Simulation summary

AgAl6 [C2/m], Mg substituting for Ag, 1 in 4
functional: LDA
remark: doubtful
electronic density of states near the Fermi level (within about 0.4 eV): 0.382 states/eV per atom

NiClBr [R3m], 2D slab, 2-layer stack
functional: HSE06
total magnetic moment per atom: 0.67 Bohr magnetons per atom

rock-salt HfN
functional: PBEsol
electronic density of states near the Fermi level (within about 0.2 eV): 0.299 states/eV per atom
average electron speed at the Fermi level: 11.08 10⁵ m/s

niobium tungsten silicide (NbWSi4) [Cmmm]
functional: MACE-MPA-0 (machine-learned potential)
minimum optical phonon frequency ω_min at the Γ point (imaginary modes negative): 149.1 cm⁻¹